Simulation summary

We ran MACE-MPA-0 (machine-learned potential) on monoclinic ordered Ta1.5Nb0.5O5 (Pm) (remark: doubtful) and found that its volume is 14 Å^3/atom. We ran PBE on RhCoPtAl3 (P4mm) and found that its volume is 13 Å^3/atom. When tetragonal ordered Hf0.25Ti0.75 (P4/mmm) is calculated with PBE, the volume is 19 Å^3/atom. We ran PBE on tetragonal VNb2GeSi5 (I4mm) (at p = 3 GPa) and found that its volume is 14 Å^3/atom. When Cd3ZnS4 (P-43m) is calculated with Stillinger-Weber (force field), the volume is 24 Å^3/atom. When hexagonal ordered ZnS0.5Te0.5 (P63mc) (P3m1 atomic arrangement with 50% mixed pairs) is calculated with PET-MAD-S 1.6 (machine-learned potential), the volume is 24 Å^3/atom. When tetragonal TlRbH2 (thallium rubidium hydride) (P4/mmm) is calculated with vdW-DF-C09, the volume is 20 Å^3/atom. We ran r2SCAN on Be3In (P-6m2) and found that its volume is 13 Å^3/atom.